First-principles data

At the ωB97M-V//ωB97X-D3(BJ) level, gaseous GaF3(CO) (name: carbonyltrifluorogallium) (remark: not checked against measurements) shows a vertical electron affinity (VEA) of 0.16 eV, an adiabatic EA of 1.72 eV and an anion vertical detachment energy of 3.05 eV.

At the harmonic transition-state theory on optB88-vdW//rev-vdW-DF2 level, NiAl(110), Al/Ni-terminated: CN* → C* + N* (remark: the same calculation in rev-vdW-DF2 missed its lab check on barriers) shows a log10(k$_{1}$/s⁻¹), forward step, T = 200 °C of -7.0, a log10(k$_{1}$/s⁻¹), forward step, T = 300 °C of -3.6, a log10(k$_{1}$/s⁻¹), forward step, T = 400 °C of -1.2 and a log10 k$_{b}$ (s⁻¹ per site, unit coverages) at 300 °C of -2.0.

According to r2SCAN ΔSCF on r2SCAN+rVV10 geometries, a surface Rh atom (bonded to 9 Rh, and to Cl and Al of the adsorbate; 0.1 Å above the adsorbate-free surface's top heavy atom) beside reacted AlMe2Cl (split into CH3AlCl (on Rh) and CH3 (on Rh)) on clean Rh(111) (at a coverage of 1.01/nm²) (remark: its lab check passed, but had no case like this; other products may be lower) has an E$_{B}$(Rh 3d5/2) (E$_{F}$ = 0, calibrated to one experimental line) of 307.01 eV, a XPS chemical shift of Rh 3d5/2 from the substrate component of -0.21 eV, a Rh 3d5/2 core-level shift excluding final-state screening, relative to the same line of the substrate of -0.31 eV and a final-state contribution to the Rh 3d5/2 core-level shift relative to the substrate peak of 0.10 eV.

At the LAK on r2SCAN geometries level, an O atom (neighbours Zn at 1.96 Å (which has 4 O), In at 2.13 Å (5 O), Zn at 2.18 Å (5 O), In at 2.20 Å (5 O); 2.79 Å from the defect) at an O vacancy (charge +1; the missing O was bonded to 3 In and 2 Zn; nearest metals Zn at 1.8 Å, In at 2.2 Å, In at 2.4 Å, Zn at 2.5 Å and In at 2.7 Å) in a-InZnO (In:Zn = 1:2) (remark: not checked against measurements; a learned potential made the glass; it may ionize in a larger cell; this form is never the stable one in HSE06) shows a one-third of the trace of the ¹⁷O hyperfine tensor of -43.8 MHz, a ¹⁷O hyperfine principal value (smallest in magnitude) of -37.2 MHz, an intermediate-magnitude ¹⁷O A-tensor principal component of -37.3 MHz and a ¹⁷O hyperfine principal value (largest in magnitude) of -56.8 MHz.